| crystal | space group | system | expt. | method | remark | E_surf [J/m2] |
|---|---|---|---|---|---|---|
| theta-Al2O3 | - | (001) surface plane, thickness t = 22.0 Å | Al2O3 (phase not stated): mean surface energy 0.905 J/m² (face) | LDA | doubtful: it includes the strain energy of another functional's geometry | 1.8 |
| hexagonal Ni2Ge | P63/mmc, No. 194 | (10-10) surface plane, thickness t = 10.5 Å | - | PET-OMat-S (machine-learned potential) | - | 1.6 |
| rhombohedral CdSnPSb | R3m, No. 160 | (11-20) surface plane, thickness t = 8.7 Å | - | PBE | - | 0.4 |
| CdZnSe2 | P3m1 | (11-20) surface, 8.3 Å film | - | PBEsol | - | 0.3 |